Calculated properties

| Compound | Space group | Functional | Bulk modulus B_0 [GPa] |
|---|---|---|---|
| CdAl₄As₄Se | Imm2 | r2SCAN | 70 |
| Zn₂GeSiN₄ | P2₁ | r2SCAN | 200 |
| Sc₃Ge₄ | Cmcm | PBEsol | 92 |
| MgZn₂Se₃ | Imm2 | r2SCAN | 59 |
| Dy4MgS7 | C2/m | r²SCAN+rVV10 | 78 |
| Hg₂In₂S | R-3m | r2SCAN | 36 |
| NiTi₄S₈ | C2/m | r2SCAN | 65 |
| Na3Ti8O16 | Pm | r2SCAN | 152 |
| MgCuAs | F-43m | r2SCAN | 87 |
| Y₂Pt₈B | Amm2 | r2SCAN | 184 |
| CuPtF₆ | P-1 | r²SCAN+U | 47 |
| Hf₄C₃N | R-3m | r2SCAN | 252 |